Formula; Symmetry; Method; Theoretical Eg [eV]
monoclinic Bi3Li2RbSe6; C2/m; r2SCAN+rVV10; 1.42
Li10Ni9Ta4O24; P1; hybrid DFT (HSE06); 5.01
monoclinic GeSb6Te; Pm; hybrid DFT (HSE06); 0.00
tetragonal O5SbV; P41212; r2SCAN+U; 2.49
rhombohedral BiKO6PbTe; R3; hybrid DFT (HSE06); 4.25
tetragonal SSeZn2; P-4m2; hybrid DFT (HSE06); 2.68
monoclinic Cu2Li2SeSiTe3; Cm; hybrid DFT (HSE06); 0.27
GaSn2Bi; I-42d; hybrid DFT (HSE06); 0.00
hexagonal Ba2IrNbO6; P63/mmc; hybrid DFT (HSE06); 2.53
Ba2ZnN2; I4/mmm; hybrid DFT (HSE06); 1.28
monoclinic Cs11La13N2S17Se6; Pm; hybrid DFT (HSE06); 2.08
orthorhombic Ag2Cl8MgSn2; Pnn2; an optimally tuned hybrid with spin-orbit coupling; 4.18